formula & method & remark & result \\
\hline
amorphous germanium dioxide in contact with indium arsenide & r2SCAN meta-GGA & a learned potential made the glass; this method failed its lab check & density of the dielectric 3.559 g/cm3; ion-clamped dielectric constant of the insulator 2.553 \\
amorphous Zr0.8Ca0.2O1.8 on GaN & r2SCAN meta-GGA & a learned potential made the glass & density of the dielectric 4.747 g/cm3; ion-clamped dielectric constant of the insulator 4.110 \\
amorphous P0.8Nb0.2O2.5 in contact with gallium nitride & r2SCAN meta-GGA & a learned potential made the glass & density of the dielectric 2.376 g/cm3; ion-clamped dielectric constant of the insulator 2.349 \\
amorphous Sn0.8B0.2O1.38N0.35 in contact with gallium nitride & r2SCAN meta-GGA & a learned potential made the glass & density of the dielectric 5.535 g/cm3 \\